First-principles data

| Compound | Space group | System | Theory | Niobium Bader net charge at a total defect charge of +3 [e] | Niobium Bader net charge at a total defect charge of +2 [e] | Niobium Bader net charge at a total defect charge of +1 [e] | Niobium Bader net charge at a total defect charge of 0 [e] |
|---|---|---|---|---|---|---|---|
| MgZnSe2 | P-4m2 | Nb on Zn's site, an ordered alloy | r2SCAN+rVV10 | 1.80 | 1.66 | 1.47 | 1.19 |